{"compound": "Sn5Rh6B2", "space_group": "P-62m", "system": "p-type transport", "method": "r²SCAN + SOC", "remark": "The undoped crystal's own electrons and holes change the coefficient by 10 μV/K or more up to 10²¹ per cm³ at 300 K, up to 10²¹ at 600 K and up to 10²¹ at 900 K, and the second set's often at heavier doping and lower temperature too. Those values hang on the overlap, and on giving electrons and holes the same relaxation time. r2SCAN can close a real gap. HSE06 gives these bands no gap", "thermoelectric power (TEP) at room temperature with doping of 1e+18 per cubic centimetre [μV K⁻¹]": 3, "thermoelectric power (TEP) at room temperature with doping of 1e+19 per cubic centimetre [μV K⁻¹]": 3, "thermoelectric power (TEP) at room temperature with doping of 1e+20 per cubic centimetre [μV K⁻¹]": 4, "thermoelectric power (TEP) at room temperature with doping of 1e+21 per cubic centimetre [μV K⁻¹]": 7}
{"compound": "AlMgCe3S7", "space_group": "P63", "method": "r2SCAN meta-GGA", "ΔHf [eV per atom]": -2.08}
{"compound": "monoclinic AgO", "system": "600 K", "method": "r2SCAN meta-GGA", "cubic-to-harmonic force ratio in percent at classical thermal displacements": 26, "percentage contribution of four-phonon processes to the scattering of heat-carrying phonons": 23, "off-diagonal contribution to lattice thermal conductivity in percent": 9}
{"compound": "Ag2CuVTe4", "space_group": "P-42m", "method": "r²SCAN+rVV10", "energy above the convex hull [meV/atom]": 63, "E_coh [eV per atom]": 3.37, "mass density [g cm⁻³]": 6.00, "DFT+SOC formation energy [eV per atom]": -0.190}
{"compound": "alpha-MoHg2O4", "system": "p-type transport", "method": "r²SCAN + SOC", "peak relaxation-time-normalized power factor at room temperature with S at least 100 μV K⁻¹ in absolute value [×10¹⁰ W/(m K² s)]": 9.8}
{"compound": "Mo2Se3S", "space_group": "P3m1", "system": "300 K", "method": "r²SCAN+rVV10", "κ-weighted median phonon group velocity for transport along the least conductive direction [km/s]": 1.5, "median τph (heat carriers, lowest-κ direction) [ps]": 88}
{"compound": "Ba2GeAs2", "space_group": "P21/c", "system": "at 600 K", "method": "r²SCAN+rVV10", "cubic-to-harmonic force ratio in percent at classical thermal displacements": 28, "percentage contribution of four-phonon processes to the scattering of heat-carrying phonons": 9, "off-diagonal contribution to lattice thermal conductivity in percent": 18}
{"compound": "IrTe6Br3", "space_group": "R-3c", "method": "r²SCAN+rVV10", "remark": "without LO-TO splitting", "top zone-centre optical mode [1/cm]": 179}
{"compound": "YBiAs2O8", "space_group": "I-4m2", "system": "n-type carriers", "method": "HSE06 + SOC", "thermoelectric power (TEP) at 900 K with doping of 1e+18 per cubic centimetre [μV K⁻¹]": -674, "thermoelectric power (TEP) at 900 K with doping of 1e+19 per cubic centimetre [μV K⁻¹]": -476, "thermoelectric power (TEP) at 900 K with doping of 1e+20 per cubic centimetre [μV K⁻¹]": -281, "thermoelectric power (TEP) at 900 K with doping of 1e+21 per cubic centimetre [μV K⁻¹]": -112}
{"compound": "Sc2Sr2BaO6", "space_group": "I4/mmm", "system": "n-type carriers", "method": "r²SCAN + SOC", "thermoelectric power (TEP) at 900 K with doping of 1e+18 per cubic centimetre [μV K⁻¹]": -638, "thermoelectric power (TEP) at 900 K with doping of 1e+19 per cubic centimetre [μV K⁻¹]": -440, "thermoelectric power (TEP) at 900 K with doping of 1e+20 per cubic centimetre [μV K⁻¹]": -241, "thermoelectric power (TEP) at 900 K with doping of 1e+21 per cubic centimetre [μV K⁻¹]": -61}
{"compound": "SrLu2O4", "space_group": "Cmcm", "system": "at 600 K", "method": "r2SCAN meta-GGA", "cubic-to-harmonic force ratio in percent at classical thermal displacements": 22, "percentage contribution of four-phonon processes to the scattering of heat-carrying phonons": 13, "off-diagonal contribution to lattice thermal conductivity in percent": 11}
{"compound": "BeZnO2", "space_group": "I-42d", "method": "r2SCAN meta-GGA", "remark": "signs depend on the cell's orientation", "linear electrooptic coefficient r63 (electronic only) [pm/V]": 0.34, "linear electrooptic coefficient r41 (electronic only) [pm/V]": 0.35}
{"compound": "ZrPdSn", "space_group": "F-43m", "system": "electrons", "method": "HSE06 + SOC", "thermoelectric power (TEP) at room temperature with doping of 1e+18 per cubic centimetre [μV K⁻¹]": -528, "thermoelectric power (TEP) at room temperature with doping of 1e+19 per cubic centimetre [μV K⁻¹]": -332, "thermoelectric power (TEP) at room temperature with doping of 1e+20 per cubic centimetre [μV K⁻¹]": -148, "thermoelectric power (TEP) at room temperature with doping of 1e+21 per cubic centimetre [μV K⁻¹]": -39}
{"compound": "alpha-MgCl2", "space_group": "R-3m", "system": "300 K", "method": "r²SCAN+rVV10", "phonon thermal conductivity [W m-1 K-1]": 7.5, "isotopically pure lattice thermal conductivity [W m-1 K-1]": 7.6, "κL at 100 nm grain size [W m-1 K-1]": 5.7, "phonon thermal diffusivity [mm²/s]": 4.4, "isochoric volumetric heat capacity [MJ/(m³ K)]": 1.71, "heat-capacity-weighted anharmonic phonon linewidth as a percentage of frequency": 2.1}
{"compound": "TiHf7O16", "space_group": "P1", "method": "r2SCAN meta-GGA", "one-dimensional r.m.s. amplitude of vibration of hafnium atoms at 0 K [Å]": 0.027, "one-dimensional r.m.s. amplitude of vibration of titanium atoms at 0 K [Å]": 0.040, "one-dimensional r.m.s. amplitude of vibration of oxygen atoms at 0 K [Å]": 0.052}
{"compound": "CuMg14AlO16", "space_group": "P4/mmm", "system": "at 300 K", "method": "r2SCAN meta-GGA", "phonon thermal conductivity [W m-1 K-1]": 12, "isotopically pure lattice thermal conductivity [W m-1 K-1]": 12, "κL at 100 nm grain size [W m-1 K-1]": 6.8, "phonon thermal diffusivity [mm²/s]": 3.7, "isochoric volumetric heat capacity [MJ/(m³ K)]": 3.32, "heat-capacity-weighted anharmonic phonon linewidth as a percentage of frequency": 2.0}